Ta3As in C2/c, (100) surface, ending in Ta over Ta and Ta
functional: r2SCAN meta-GGA
E_surf: 1.92 J/m2

C16H26Cu2N4O12 in P-1, (10-1) surface, ending in H (out of CH3O2) over H (out of H2O), CH (out of CH2O), H, C, H, 2 H, H, O, HO (out of CH2O), C, HO (out of H2O), C3N, CH2O2 (out of CH3O2) and O
functional: r2SCAN+rVV10
E_surf: 0.18 J/m2

Y2Sc3Rh2 in C2/m, (010) surface, ending in Y2Sc3Rh2 over Y2Sc3Rh2
functional: r2SCAN meta-GGA
E_surf: 1.23 J/m2

ZrFe5P3(001) in #62, terminated by P over Fe and Fe
functional: r2SCAN meta-GGA
E_surf: 1.96 J/m2